formula & symmetry & case & functional & remark & γ_surf [J m⁻²] \\
\hline
La2PdNiCu(001) surface & P2_1/m & film 14.0 angstroms in thickness & HSEsol & doubtful: it includes the strain energy of another functional's geometry & 1.10 \\
TaRhCuGa & F-43m & (110) surface, 10.8 Å film & SevenNet-l3i5+D3(BJ) (machine-learned potential) & - & 2.06 \\
Ni2GaSi(110) surface & P4/mmm & film 7.9 angstroms in thickness & WC & doubtful: it includes the strain energy of another functional's geometry & 1.15 \\
Ti5Co(10-10) surface & P6_3/mmc & film 4.7 angstroms in thickness & WC & doubtful: it includes the strain energy of another functional's geometry & 2.06 \\
MgCd2Zn3S6(10-10) surface & P31m & film 17.6 angstroms in thickness & hybrid DFT (HSE06) & - & 0.34 \\
InGaS2Se(010) surface & Cm & film 5.7 angstroms in thickness & DFT-PBEsol & - & 0.45 \\
SrSeO3 & Pnma & (100) surface, 12.5 Å film & DFT (LDA) & doubtful: it includes the strain energy of another functional's geometry & 0.39 \\
Ca2La3Ir2(110) surface & C2/m & film 11.2 angstroms in thickness & vdW-DF2 & doubtful: it includes the strain energy of another functional's geometry & 0.94 \\
CoPt(10-10) surface & P-3m1 & film 4.6 angstroms in thickness & MACE-MPA-0 (machine-learned potential) & - & 1.77 \\
ThCo2P2(100) surface & P4/nmm & film 4.0 angstroms in thickness & PET-OMat-S (machine-learned potential) & - & 1.31 \\
Hf2CSi(11-20) surface & P6_3/mmc & film 4.9 angstroms in thickness & HISS & doubtful: it includes the strain energy of another functional's geometry & 2.48 \\
HgPb2Br4 & C2/m & (110) surface, 4.2 Å film & hybrid DFT (HSE06) & doubtful: it includes the strain energy of another functional's geometry & 0.08 \\
Y5Bi4S(001) surface & I4/m & film 6.1 angstroms in thickness & PET-OMAD-S (machine-learned potential) & - & 0.48 \\
NbCo2Al3(110) surface & P4/mmm & film 8.0 angstroms in thickness & hybrid DFT (HSE06) & doubtful: it includes the strain energy of another functional's geometry & 2.32 \\
Sc2In3(100) surface & P4/m & film 10.6 angstroms in thickness & r2SCAN+SOC & doubtful: it includes the strain energy of another functional's geometry & 1.08 \\
Y2InSn2(100) surface & P4/mbm & film 3.9 angstroms in thickness & DFT-PBEsol & - & 1.01 \\